Relaxed structures from a DFT study of Ni on Ga's site at the Ga core of the 90° Shockley partial in GaAs (F-43m)

They can include metastable forms and reference structures, such as a clean host or a free molecule. Learned potentials proposed many of the starting structures, and made any amorphous part.

The defect in the dipole's cell (As288Ga287Ni, net moment 1 μB), relaxed in r2SCAN:
576
Lattice="19.6274 -19.6999 0.0151 21.968 19.6999 -0.0305 0 0 16.0337" pbc="T T T"
As 20.444 -16.824 0.014
Ga 22.737 -15.996 0.017
As 15.682 -13.532 0.013
As 22.629 -13.539 0.01
Ga 18.005 -12.71 0.014
Ga 24.911 -12.679 0.005
As 10.981 -10.25 0.024
As 17.971 -10.25 0.009
Ga 20.291 -9.435 0.007
As 20.325 -6.976 0.005
As 27.202 -6.99 -0.001
Ga 22.641 -6.152 0.002
Ga 29.505 -6.2 0.018
Ga 8.628 -6.078 0.018
Ga 15.701 -6.138 0
As 22.76 -3.692 -0.001
As 29.562 -3.742 0.012
As 8.565 -3.605 0.02
Ga 3.829 -2.862 0.02
Ga 18.176 -2.873 -0.002
As 18.494 -0.426 -0.002
Ga 1.13 0.418 0.026
As 35.448 2.827 0.005
As 7.65 2.903 -0.006
As 21.124 2.869 -0.007
Ga 16.566 3.695 -0.007
Ga 23.459 3.71 -0.008
Ga 37.761 3.71 -0.01
As 16.67 6.145 0.002
As 30.599 6.107 0.031
As 23.576 6.166 -0.003
Ga 18.971 6.966 -0.004
Ga 25.909 6.984 0.002
Ga 32.938 6.96 0.001
As 12.135 9.409 -0.011
As 19.011 9.42 0.002
As 25.954 9.448 -0.001
Ga 14.429 10.203 0.026
Ga 21.31 10.256 -0.006
Ga 28.282 10.28 0.012
As 21.283 12.714 -0.009
As 28.272 12.751 -0.003
Ga 16.689 13.463 -0.009
Ga 23.588 13.544 -0.01
As 23.488 16.001 -0.019
Ga 18.854 16.798 -0.019
As 3.48 -0.412 0.087
Ga 8.131 0.463 0.093
Ga 30.583 3.621 0.085
As 14.406 12.643 0.068
Ga 31.873 -3.016 0.216
Ga 13.645 0.589 0.209
As 32.43 -0.626 0.725
Ni 11.489 0.508 1.456
As 34.725 -0.616 1.743
As 12.233 -3.575 1.878
As 28.786 -0.473 1.947
Ga 24.311 0.428 1.929
As 10.961 2.788 1.915
As 16.988 -16.817 2.013
Ga 19.295 -15.986 2.018
As 19.174 -13.534 2.014
As 26.051 -13.503 1.993
Ga 14.473 -12.744 2.018
Ga 21.481 -12.716 2.012
As 14.467 -10.263 2.011
As 21.442 -10.26 2.008
As 28.308 -10.259 1.99
Ga 30.615 -9.508 2.002
Ga 9.816 -9.386 2.031
Ga 16.802 -9.433 2.015
Ga 23.743 -9.433 2.007
As 30.606 -7.08 2.007
As 16.84 -6.965 2.017
As 23.77 -6.98 2.004
As 9.83 -6.894 2.022
Ga 19.177 -6.153 2.009
Ga 26.074 -6.174 2
Ga 12.176 -6.054 1.954
As 5.053 -3.655 2.029
As 19.299 -3.693 2.012
As 26.165 -3.716 1.996
Ga 35.108 -3.036 2.008
Ga 21.635 -2.86 1.998
Ga 28.468 -2.932 2.012
Ga 14.647 -2.819 1.974
As 15.034 -0.383 2.022
As 21.952 -0.41 1.977
Ga 17.378 0.412 1.986
Ga 39.283 0.431 1.972
As 4.253 2.872 2.004
As 17.675 2.861 1.995
As 24.625 2.874 1.984
Ga 34.156 3.575 2.009
Ga 19.989 3.692 1.993
Ga 27 3.672 1.996
Ga 6.505 3.756 1.978
Ga 13.15 3.782 2.004
As 20.111 6.148 1.999
As 27.083 6.142 2
As 34.101 6.075 1.996
As 13.249 6.209 2.007
Ga 29.432 6.947 2.041
Ga 8.711 7.008 1.951
Ga 15.552 6.963 2.01
Ga 22.423 6.986 1.999
As 15.574 9.404 2.024
As 22.47 9.445 2
As 29.462 9.435 2.015
Ga 17.863 10.231 2.007
Ga 24.787 10.277 2.001
As 17.832 12.682 2.006
As 24.772 12.739 1.996
Ga 20.117 13.521 1.996
Ga 27.093 13.582 2.003
As 20.011 15.975 1.984
Ga 22.293 16.816 1.982
As 21.972 19.273 1.986
Ga 32.891 -6.303 2.115
Ga 7.38 -2.771 2.065
Ga 4.709 0.429 2.058
As 31.706 2.773 2.138
As 32.855 -3.872 2.24
As 7.119 -0.313 2.19
Ga 31.031 0.398 2.453
As 11.723 -0.305 3.669
Ga 11.191 -2.703 3.931
As 38.083 -0.43 3.915
Ga 27.638 0.407 3.9
Ga 35.699 0.415 3.881
Ga 9.881 3.778 3.896
As 9.845 6.217 3.945
As 20.447 -16.825 4.02
Ga 22.74 -15.997 4.024
As 15.679 -13.544 4.016
As 22.623 -13.546 4.016
Ga 18.003 -12.719 4.015
Ga 24.913 -12.721 4.01
As 10.981 -10.261 4.027
As 17.973 -10.26 4.013
As 24.866 -10.274 4.009
Ga 27.162 -9.479 3.998
Ga 13.306 -9.39 4.008
Ga 20.292 -9.441 4.011
As 20.328 -6.983 4.008
As 27.159 -7.044 4.005
As 13.326 -6.902 3.988
Ga 29.467 -6.334 4.011
Ga 22.64 -6.153 4.005
Ga 15.679 -6.106 4.016
Ga 8.678 -5.994 4.033
As 29.46 -3.918 4
As 36.24 -3.769 4.031
As 22.756 -3.697 3.999
As 15.767 -3.638 4.021
As 8.709 -3.488 4.041
Ga 3.8 -2.872 4.018
Ga 18.145 -2.851 4.009
Ga 25.07 -2.875 3.995
As 3.477 -0.415 4.008
As 18.45 -0.403 4.032
As 25.337 -0.421 3.968
Ga 1.151 0.421 3.991
Ga 20.819 0.421 3.997
As 28.142 2.831 4.023
As 14.276 2.872 3.975
As 21.13 2.87 3.993
As 35.418 2.858 3.997
As 7.585 3.001 4.003
Ga 16.566 3.685 4.005
Ga 23.467 3.701 3.989
Ga 37.758 3.698 3.979
As 16.673 6.138 4.012
As 23.585 6.163 3.997
Ga 32.94 6.946 4.009
Ga 12.126 7.015 4.004
Ga 18.972 6.96 4.005
Ga 25.918 6.989 4
As 12.127 9.442 4.01
As 19.009 9.413 4.006
As 25.967 9.459 4.001
Ga 14.436 10.19 4.036
Ga 21.307 10.252 4.004
Ga 28.3 10.304 4.011
As 21.276 12.708 4
As 28.311 12.788 4.003
Ga 16.689 13.48 4.018
Ga 23.579 13.536 3.996
As 23.468 15.99 3.987
Ga 18.856 16.817 3.981
Ga 14.001 0.413 4.084
Ga 30.566 3.613 4.132
As 30.593 6.1 4.073
As 14.423 12.62 4.078
Ga 31.669 -3.042 4.243
Ga 8.091 0.614 4.318
As 31.151 -0.637 4.771
Ga 10.314 0.603 5.388
As 28.845 -0.62 5.76
As 34.782 -0.479 5.929
Ga 39.262 0.418 5.928
As 10.931 2.936 5.918
As 16.964 -16.826 6.017
Ga 19.277 -15.998 6.021
As 19.164 -13.543 6.023
As 26.043 -13.503 6.03
Ga 14.511 -12.705 6.021
Ga 21.472 -12.724 6.021
As 21.433 -10.268 6.018
As 28.308 -10.263 6.001
As 14.487 -10.238 6.007
Ga 30.608 -9.484 6.03
Ga 9.817 -9.393 6.032
Ga 16.818 -9.424 6.014
Ga 23.733 -9.442 6.01
As 30.604 -7.053 6.038
As 16.854 -6.963 6.006
As 23.755 -6.992 6.012
As 9.83 -6.903 6.031
Ga 19.187 -6.15 6.009
Ga 26.059 -6.201 6.009
Ga 12.176 -6.05 6.01
As 26.125 -3.754 6.009
As 5.003 -3.7 6.019
As 19.31 -3.694 5.999
As 12.229 -3.563 6.008
Ga 28.424 -3.025 5.985
Ga 21.644 -2.862 6.002
Ga 35.083 -2.944 6.019
Ga 7.308 -2.812 6.018
As 21.955 -0.412 5.995
Ga 24.281 0.439 5.985
As 4.237 2.876 6.02
As 17.689 2.863 6.009
As 24.606 2.883 6.002
Ga 13.219 3.719 5.983
Ga 20.003 3.687 6.001
Ga 26.965 3.699 5.998
Ga 34.236 3.69 6.039
Ga 6.501 3.756 6.023
As 20.117 6.146 6.007
As 13.251 6.168 5.993
As 27.07 6.16 6.012
As 34.155 6.153 6.012
Ga 8.709 6.996 5.962
Ga 15.548 6.96 6.018
Ga 22.428 6.976 6.003
Ga 29.416 6.974 6.049
As 15.574 9.402 6.038
As 22.467 9.434 6.006
As 29.455 9.45 6.023
Ga 17.867 10.221 6.011
Ga 24.782 10.258 6.005
As 17.842 12.668 6.01
As 24.753 12.716 6
Ga 20.12 13.53 6.002
Ga 27.068 13.547 5.999
As 20.012 15.988 5.99
Ga 22.297 16.826 5.99
As 21.991 19.286 5.963
Ga 32.9 -6.292 6.091
Ga 14.637 -2.783 6.056
As 6.75 -0.404 6.105
Ga 4.474 0.413 6.064
Ga 17.316 0.418 6.066
As 32.869 -3.856 6.172
As 14.936 -0.335 6.197
As 31.907 2.825 6.152
Ga 32.553 0.443 6.459
As 10.182 -0.398 7.664
Ga 10.819 -2.782 7.918
As 25.486 -0.417 7.932
Ga 27.884 0.42 7.895
Ga 35.939 0.39 7.885
Ga 9.87 3.781 7.932
As 20.432 -16.827 8.03
Ga 22.722 -15.996 8.029
As 15.683 -13.534 8.029
As 22.623 -13.539 8.027
Ga 18.006 -12.712 8.03
Ga 24.905 -12.677 8.018
As 10.981 -10.253 8.039
As 17.972 -10.251 8.024
As 24.878 -10.233 8.017
Ga 13.316 -9.419 8.015
Ga 20.292 -9.434 8.023
Ga 27.182 -9.435 8.003
As 20.325 -6.974 8.019
As 27.201 -6.986 8.015
As 13.358 -6.948 7.989
Ga 29.505 -6.198 8.034
Ga 8.597 -6.118 8.036
Ga 15.706 -6.143 8.015
Ga 22.641 -6.149 8.017
As 36.233 -3.793 8.006
As 8.506 -3.663 8.036
As 15.834 -3.688 8.007
As 22.759 -3.688 8.012
As 29.562 -3.74 8.028
Ga 3.814 -2.867 8.035
Ga 18.19 -2.87 8.012
Ga 25.078 -2.861 8.007
As 18.533 -0.426 8.007
As 38.24 -0.434 7.971
Ga 1.11 0.415 8.044
Ga 20.848 0.422 7.995
As 35.448 2.826 8.022
As 7.629 2.881 8.005
As 21.134 2.871 8.01
As 28.175 2.859 7.981
As 14.36 3.006 8.009
Ga 23.463 3.709 8.008
Ga 37.763 3.709 8.007
Ga 16.639 3.754 8.014
As 30.598 6.106 8.048
As 9.836 6.213 7.967
As 16.709 6.188 8.021
As 23.577 6.163 8.013
Ga 12.134 6.984 7.994
Ga 19.001 6.993 8.013
Ga 25.906 6.977 8.018
Ga 32.937 6.958 8.017
As 12.132 9.414 8.004
As 19.023 9.439 8.019
As 25.945 9.438 8.016
Ga 14.429 10.206 8.042
Ga 21.319 10.266 8.011
Ga 28.271 10.261 8.028
As 21.283 12.72 8.008
As 28.248 12.724 8.013
Ga 16.691 13.465 8.008
Ga 23.586 13.544 8.006
As 23.477 15.999 7.998
Ga 18.857 16.8 7.999
As 3.448 -0.417 8.102
Ga 7.899 0.399 8.087
Ga 30.581 3.62 8.101
As 14.406 12.646 8.085
Ga 31.874 -3.015 8.232
Ga 13.888 0.623 8.268
As 32.432 -0.625 8.742
Ga 11.649 0.615 9.295
As 34.727 -0.615 9.76
As 12.247 -3.58 9.866
Ga 24.314 0.428 9.95
As 10.967 2.931 9.912
As 16.988 -16.817 10.033
Ga 19.294 -15.987 10.039
As 19.174 -13.534 10.033
As 26.043 -13.504 10.007
Ga 14.474 -12.747 10.034
Ga 21.48 -12.716 10.031
As 14.469 -10.266 10.026
As 21.441 -10.26 10.025
As 28.303 -10.249 10.005
Ga 30.613 -9.504 10.017
Ga 9.817 -9.39 10.048
Ga 16.805 -9.436 10.031
Ga 23.742 -9.431 10.025
As 30.606 -7.077 10.024
As 16.844 -6.968 10.033
As 23.768 -6.978 10.021
As 9.832 -6.9 10.033
Ga 19.18 -6.153 10.027
Ga 26.073 -6.173 10.017
Ga 12.183 -6.059 9.959
As 5.029 -3.671 10.046
As 19.306 -3.693 10.029
As 26.163 -3.715 10.013
Ga 35.109 -3.035 10.026
Ga 21.641 -2.857 10.016
Ga 28.467 -2.931 10.028
Ga 14.687 -2.812 9.988
As 28.782 -0.472 9.963
As 21.959 -0.408 10.001
Ga 17.497 0.411 10.034
Ga 39.288 0.431 9.999
As 4.235 2.87 10.018
As 17.711 2.868 10.017
As 24.626 2.875 10.004
Ga 34.156 3.574 10.027
Ga 20.012 3.699 10.018
Ga 27 3.672 10.015
Ga 6.487 3.755 9.976
Ga 13.207 3.821 9.983
As 27.082 6.141 10.018
As 34.101 6.074 10.013
As 13.267 6.24 10.017
As 20.124 6.154 10.018
Ga 8.696 7.022 9.961
Ga 15.571 6.985 10.024
Ga 22.431 6.988 10.019
As 15.581 9.421 10.042
As 22.471 9.446 10.018
As 29.462 9.432 10.033
Ga 17.871 10.242 10.024
Ga 24.786 10.273 10.019
As 17.835 12.69 10.024
As 24.763 12.733 10.014
Ga 20.121 13.526 10.015
Ga 27.082 13.569 10.02
As 20.013 15.979 10.004
Ga 22.295 16.818 10.004
As 21.981 19.276 10.021
Ga 32.892 -6.302 10.132
Ga 7.35 -2.796 10.081
As 15.212 -0.401 10.056
Ga 4.648 0.422 10.09
Ga 29.432 6.945 10.059
As 7.023 -0.345 10.226
As 31.704 2.773 10.155
As 32.856 -3.87 10.257
Ga 31.029 0.399 10.467
As 11.782 -0.379 11.59
Ga 11.198 -2.759 11.923
As 38.083 -0.43 11.937
Ga 27.638 0.407 11.92
Ga 35.698 0.416 11.899
Ga 9.842 3.819 11.927
As 20.45 -16.825 12.043
Ga 22.743 -15.998 12.047
As 15.678 -13.544 12.035
As 22.624 -13.546 12.036
Ga 18.003 -12.719 12.034
Ga 24.913 -12.72 12.028
As 10.982 -10.262 12.045
As 17.973 -10.26 12.031
As 24.866 -10.274 12.026
Ga 27.162 -9.478 12.019
Ga 13.308 -9.393 12.022
Ga 20.293 -9.441 12.029
As 20.328 -6.983 12.027
As 27.158 -7.044 12.023
As 13.33 -6.907 11.997
Ga 29.467 -6.333 12.029
Ga 22.64 -6.153 12.024
Ga 15.685 -6.114 12.034
Ga 8.68 -6.001 12.043
As 29.459 -3.917 12.017
As 36.241 -3.767 12.05
As 22.757 -3.696 12.019
As 15.784 -3.648 12.036
As 8.709 -3.494 12.046
Ga 3.804 -2.871 12.045
Ga 18.16 -2.852 12.029
Ga 25.071 -2.874 12.014
As 25.337 -0.42 11.99
Ga 1.161 0.421 12.035
Ga 14.059 0.391 12.039
Ga 20.851 0.42 12.04
As 28.142 2.831 12.042
As 14.276 2.867 11.969
As 21.138 2.871 12.022
As 35.418 2.858 12.015
As 7.568 2.998 12.003
Ga 16.568 3.683 12.011
Ga 23.473 3.704 12.014
Ga 37.759 3.699 11.999
As 16.676 6.138 12.025
As 9.84 6.246 11.954
As 23.588 6.165 12.018
Ga 32.94 6.946 12.027
Ga 12.131 7.023 12.014
Ga 18.975 6.961 12.02
Ga 25.92 6.99 12.02
As 12.127 9.449 12.025
As 19.011 9.414 12.023
As 25.968 9.46 12.019
Ga 21.308 10.253 12.022
Ga 28.301 10.304 12.028
As 21.278 12.709 12.019
As 28.311 12.788 12.018
Ga 16.69 13.481 12.037
Ga 23.581 13.537 12.017
As 23.471 15.992 12.009
Ga 18.857 16.818 12
As 3.494 -0.413 12.075
As 18.498 -0.407 12.09
As 30.593 6.1 12.091
Ga 14.438 10.194 12.054
As 14.424 12.624 12.096
Ga 30.565 3.613 12.15
Ga 31.668 -3.042 12.26
Ga 8.085 0.61 12.284
As 31.15 -0.637 12.787
Ga 10.349 0.623 13.238
As 28.846 -0.621 13.778
As 34.778 -0.48 13.945
As 10.911 2.942 13.906
As 16.966 -16.825 14.037
Ga 19.281 -15.997 14.043
As 19.165 -13.542 14.042
As 26.05 -13.5 14.047
Ga 14.51 -12.702 14.039
Ga 21.474 -12.724 14.041
As 21.433 -10.268 14.036
As 28.311 -10.264 14.023
As 14.486 -10.235 14.026
Ga 30.611 -9.485 14.049
Ga 9.818 -9.39 14.049
Ga 16.818 -9.424 14.033
Ga 23.734 -9.443 14.029
As 16.854 -6.964 14.027
As 23.755 -6.993 14.029
As 9.835 -6.899 14.045
Ga 19.187 -6.153 14.029
Ga 26.06 -6.202 14.028
Ga 12.183 -6.063 14.02
As 26.125 -3.755 14.027
As 5.029 -3.684 14.038
As 19.311 -3.697 14.024
As 12.245 -3.58 14.009
Ga 28.424 -3.026 14.002
Ga 21.646 -2.864 14.025
Ga 35.081 -2.945 14.036
Ga 7.343 -2.798 14.041
As 21.968 -0.416 14.035
Ga 24.29 0.439 14.015
Ga 39.26 0.42 13.95
As 4.254 2.877 14.041
As 17.666 2.857 14.026
As 24.609 2.884 14.025
Ga 13.193 3.723 13.96
Ga 19.99 3.685 14.023
Ga 26.968 3.701 14.019
Ga 6.515 3.761 14.039
As 20.11 6.144 14.026
As 13.247 6.169 14.002
As 27.072 6.162 14.031
As 34.155 6.153 14.03
Ga 8.716 6.995 13.99
Ga 15.545 6.955 14.029
Ga 22.424 6.977 14.022
As 22.468 9.436 14.024
As 29.457 9.454 14.041
Ga 17.866 10.218 14.028
Ga 24.785 10.263 14.024
As 17.842 12.665 14.028
As 24.763 12.724 14.019
Ga 20.12 13.528 14.021
Ga 27.082 13.56 14.018
As 20.014 15.987 14.009
Ga 22.298 16.826 14.011
As 21.989 19.286 13.992
As 30.604 -7.054 14.056
Ga 32.899 -6.292 14.11
Ga 14.639 -2.795 14.057
Ga 4.558 0.42 14.113
Ga 17.286 0.416 14.087
Ga 34.235 3.691 14.057
Ga 29.417 6.976 14.067
As 15.572 9.398 14.055
As 32.868 -3.857 14.189
As 6.875 -0.377 14.176
As 14.87 -0.342 14.207
As 31.907 2.825 14.169
Ga 32.55 0.443 14.476
As 10.55 -0.277 15.578
Ga 10.903 -2.727 15.935
Ga 27.89 0.42 15.914
Ga 35.934 0.391 15.901
As 24.881 -10.235 16.034
Ga 13.315 -9.414 16.034
Ga 27.185 -9.438 16.024
As 13.353 -6.942 16.012
As 36.231 -3.795 16.023
As 15.818 -3.681 16.028
Ga 25.079 -2.863 16.026
As 25.495 -0.42 15.954
As 38.231 -0.437 15.985
Ga 20.824 0.421 16.017
As 28.179 2.859 15.999
As 14.242 2.966 16.023
Ga 9.907 3.754 15.987
As 9.851 6.194 15.989
Ga 12.139 6.978 16.014
